DFT results

GaF3(01-12) + 1 GaF3 unit, reaction Ga(TMEDA)* + 3 F* → GaF3(TMEDA)(g) (TMEDA = tetramethylethylenediamine) at the added Ga atom (originally bonded to 6 F), in-plane supercell area: 2.01 nm2 | HSE06-D3(BJ)//r²SCAN+rVV10 (remark: not checked against measurements) | energy required for desorption of the etch product: 3.48 eV
5-coordinated surface site of ScF3 (100), reaction Sc(CF3COO)2* + F* → Sc vacancy + ScF(CF3COO)2(g) at a top Sc atom (originally bonded to 5 F), in-plane supercell area: 1.62 nm2 | HSE06-D3(BJ)//r²SCAN+rVV10 (remark: not checked against measurements; a state may be metastable; includes a rearrangement of the surface; the vacancy's form may be peculiar to r2SCAN+rVV10) | energy required for desorption of the etch product: 6.15 eV
6-fold site of α-AlF3(01-12), reaction Al(OiPr)* + 2 F* → Al vacancy + AlF2(OiPr)(g) at a top Al atom (originally bonded to 6 F), in-plane supercell area: 1.92 nm2 | ωB97M-V//r²SCAN+rVV10 (remark: not checked against measurements) | energy required for desorption of the etch product: 6.12 eV